First-principles data

When Hf2GaC (R3m) is calculated with r2SCAN+SOC, the density of states within about 0.4 eV of the Fermi level is 0.292 states/eV per atom.